Simulation summary

r²SCAN run on LaBiGeO5 (space group Pbca) finished: mh* along a = 8.5 m_e, hole effective mass along c = 30 m_e, hole effective mass along b = 33 m_e
HSE run on CsMgVBr6 (space group C2) finished: maximum absolute local magnetic moment on V (atomic-sphere integration) = 1.84 μB
r2SCAN+rVV10 run on Na3LaU2Te6 (space group C2/m) finished: Te 5s electron count per atom (filled states) = 1.7, Te 5s-band center vs. VBM (occupied states) = -11.05 eV, Te 5p electron count per atom (filled states) = 4.7, Te 5p-band center vs. VBM (occupied states) = -2.66 eV
r²SCAN run on Y5ScS6 (space group C2/m) finished: CIE 1976 lightness = 89, redness (a*) = -3, color parameter b* = 29, C* = 29
r2SCAN+rVV10 run on CsK5I6 (space group C2/m) finished: density-of-states mass of conduction electrons = 0.34 m_e, effective density of states in the conduction band at 300 K = 5e+18 cm^-3, energy separation between the two lowest conduction bands = 1.25 eV, hole effective mass = 2.5 m_e, hole DOS effective mass = 3.3 m_e, Nv at 300 K = 1.5e+20 cm^-3
r2SCAN+rVV10 run on (C6H4S4)(C6O2I4) (space group P-1) finished: magnetic moment on the oxygen atom = 0.09 μB
r²SCAN run on Y4P3Te (space group P6_3/mmc) finished: shear elastic modulus = 57.0 GPa, E = 139 GPa, Poisson's ratio = 0.22, theoretical density = 4.90 g/cm³, K = 83.5 GPa, universal anisotropy factor AU = 0.13
r²SCAN run on PdIn5 (space group Pmma) finished: Im ε_inter at ħω = 0.5 eV = 87, Im ε_inter at ħω = 0.75 eV = 101, Im ε_inter at ħω = 1 eV = 95, Im ε_inter at ħω = 1.25 eV = 76, Im ε_inter at ħω = 1.5 eV = 51, Im ε_inter at ħω = 2 eV = 25
r2SCAN+rVV10 run on InAlI4 (space group P21/m) finished: me* = 1.50 m_e
r2SCAN+rVV10 run on C14H20N2O2 (space group P2_1) finished: E_form = -0.18 eV per atom
r2SCAN shifted to the HSE06 gap run on NaGaSi2O6 (space group C2/c) finished: long-wavelength refractive index = 1.66, ε∞ = 2.75, RI at 589 nm = 1.67, static electronic birefringence = 0.009, birefringence (λ = 589 nm) = 0.009, Abbe value = 76
r2SCAN+rVV10 run on Ca5Bi3O (space group I4/mcm) finished: E_form = -1.55 eV per atom
r2SCAN shifted to the HSE06 gap run on La2Pu2O7 (space group Fd-3m) finished: long-wavelength refractive index = 2.08, ε∞ = 4.34, RI at 589 nm = 2.15, Abbe value = 18, direct optical absorption onset E_onset at 1 μm⁻¹ = 3.09 eV, calculated offset of the absorption onset above the band gap = 0.14 eV
HSE run on TlSc2F7 (space group Cmmm) finished: calculated VBM–CBM gap = 6.19 eV
r2SCAN+rVV10 run on CsMnBi (space group P4/nmm) finished: distance to the convex hull = 0.0 meV per atom, cohesive energy Ec = 2.66 eV per atom, theoretical density = 6.25 g/cm³, energy of formation including the spin-orbit interaction = -0.374 eV per atom
HSE run on CaY2Si3O10 (space group P-1) finished: calculated minimum direct energy gap = 6.91 eV, calculated Eg^SOC = 6.82 eV
r2SCAN+rVV10 run on CsThS3 (space group C2/m) finished: volume = 31.3 Å³ per atom
r²SCAN run on CaBi7Ti6O24 (space group P1) finished: E_form = -2.38 eV per atom
r2SCAN+rVV10 run on NaPdH2F8 (space group P-1) finished: magnetic moment = 0.08 μB/atom
r²SCAN run on Ag6ZnSb (space group P4/mmm) finished: average interband ε₂ between 800 and 2500 nm = 44
r²SCAN run on Ba2Mn3As2O2 (space group I4/mmm) finished: barium 5d density of states at the Fermi energy per eV per barium atom = 0.16, manganese 3d density of states at the Fermi energy per eV per manganese atom = 0.38, arsenic 4s density of states at the Fermi energy per eV per arsenic atom = 0.005, arsenic 4p density of states at the Fermi energy per eV per arsenic atom = 0.011, oxygen 2p density of states at the Fermi energy per eV per oxygen atom = 0.050
r²SCAN run on La2RhAgZn4 (space group Amm2) (remark: elastically unstable) finished: elastic constant C11 = 89.5 GPa, elastic constant C12 = 77.0 GPa, elastic constant C13 = 40.2 GPa, elastic constant C22 = 119 GPa, elastic constant C23 = 59.3 GPa, elastic constant C33 = 128 GPa
r2SCAN+rVV10 run on LiCrP2S7 (space group C2) finished: largest magnetic moment from the spin density integrated over an atomic sphere = 2.70 μB
HSE run on KUO3I (space group P2_1/m) finished: calculated VBM–CBM gap = 2.57 eV